Calculations on CdZn3Se2Te2 (Pm, No. 6) (ε_biax = -1.2% in the (010) plane) with r²SCAN yield an E_strained − E_unstrained of 2.409 meV/atom and an average in-plane stress (tensile positive) of -1.195 GPa.
With SevenNet-l3i5 (machine-learned potential), we obtain for MoPdNi2Ge2 (P4mm, No. 99) (uniaxial [001] strain of -1%) an E_strained − E_unstrained of 0.685 meV/atom and a uniaxial stress (tension positive) of -1.591 GPa.
With r²SCAN, we obtain for CdGa4Bi4Te (R3m, No. 160) (biaxially strained by +3% in the (11-20) plane, cell otherwise fixed) an E_strained − E_unstrained of 17.29 meV/atom and an average in-plane stress (tensile positive) of 2.644 GPa.
With r²SCAN, we obtain for RbKO2 (C2/c) (+2.25% uniaxial strain along [001]) an E_strained − E_unstrained of 0.971 meV/atom and a uniaxial stress (tension positive) of 0.694 GPa.
With r2SCAN+D3(BJ), we obtain for RbBeCl3 (Cmc21, No. 36) (uniaxial [001] strain of +2.4%) an E_strained − E_unstrained of 1.834 meV/atom and a uniaxial stress (tension positive) of 0.939 GPa.
Calculations on Sr2MgZn (P4/mmm, No. 123) (+3.38% shear deformation between [100] and [001]) with PET-OMat-S (machine-learned potential) yield an E_strained − E_unstrained of 2.265 meV/atom and a shear stress τ of 0.632 GPa.
Calculations on tungstenite (tungsten(IV) sulfide) (P63/mmc, No. 194) (+2% [1-100] uniaxial strain, lateral dimensions fixed) with GFN1-xTB (tight binding) (remark: doubtful: it relaxed to a cell whose proportions differ from the given one's by over 8%) yield an E_strained − E_unstrained of 4.154 meV/atom and a uniaxial stress (tension positive) of 3.794 GPa.
Calculations on Ba2Cu3AgO4 (C2/m, No. 12) (uniaxial [010] strain of -2%) with PET-OMAD-S (machine-learned potential) yield an E_strained − E_unstrained of 1.776 meV/atom and a uniaxial stress (tension positive) of -1.772 GPa.
Calculations on zinc monoxide (F-43m, No. 216) (-2.4% [110] uniaxial strain, lateral dimensions fixed) with DFT-LDA yield an E_strained − E_unstrained of 4.823 meV/atom and a uniaxial stress (tension positive) of -5.603 GPa.
With GGA-PBEsol, we obtain for Mg2Cd3S3Te2 (R3m, No. 160) (uniaxial [11-20] strain of -1.6%) an E_strained − E_unstrained of 1.022 meV/atom and a uniaxial stress (tension positive) of -0.747 GPa.
With N12, we obtain for NbAsP (C2/m, No. 12) (+2.4% shear deformation between [001] and [010]) an E_strained − E_unstrained of 3.490 meV/atom and a shear stress τ of 2.887 GPa.
Calculations on PbTe (P63/mmc) (+1.6% uniaxial strain along [11-20]) with DFT-LDA yield an E_strained − E_unstrained of 0.620 meV/atom and a uniaxial stress (tension positive) of 0.460 GPa.
Calculations on zinc-blende CdS (F-43m) (-1.5% uniaxial strain along [111]) with GGA-PBEsol yield an E_strained − E_unstrained of 1.203 meV/atom and a uniaxial stress (tension positive) of -1.005 GPa.
With SOGGA, we obtain for GaAl2BN4 (I-4, No. 82) (ε_biax = -3% in the (001) plane) an E_strained − E_unstrained of 19.27 meV/atom and an average in-plane stress (tensile positive) of -11.39 GPa.
With HSE, we obtain for ZnMoN2 (P63mc, No. 186) (ε_biax = +3% in the (10-10) plane) an E_strained − E_unstrained of 33.64 meV/atom and an average in-plane stress (tensile positive) of 16.32 GPa.
With SG4, we obtain for Cu2SiS3 (Cmc21, No. 36) (uniaxial [100] strain of +2%) an E_strained − E_unstrained of 2.009 meV/atom and a uniaxial stress (tension positive) of 2.027 GPa.